gaseous Ti(OMe)3, name: trimethoxotitanium | binary-encounter-Bethe (BEB) theory on G0W0 levels//ωB97X-D3(BJ) (remark: not checked against measurements) | maximum of the total ionization cross section σ_ion(E) for electron collisions: 19.0 Å² | electron energy E_max at peak ionization cross section: 82 eV
Ge impurity at the (21-31) twin boundary of hcp Ru, solute on the Ru site 1.7 Å away from the interface plane, boundary area of 0.93 nm² per solute atom | r²SCAN (remark: this method missed its lab check) | impurity segregation energy with respect to the substitutional position in bulk Ru (negative = attractive): -0.73 eV